DFT results

[ωB97X-D3(BJ)] gas-phase ligand-exchange TS for ZrF4 + SiCl4 → ZrClF3 + SiCl3F, singlet PES: r(Zr–F) for the bond being broken = 2.25 angstrom, Mayer bond order of the breaking Zr–F bond = 0.28, r(Si–Cl) for the bond being broken = 2.30 angstrom, Mayer bond order of the breaking Si–Cl bond = 0.73, bond-forming Zr···Cl distance = 2.60 angstrom, MBO of the forming Zr–Cl bond = 0.50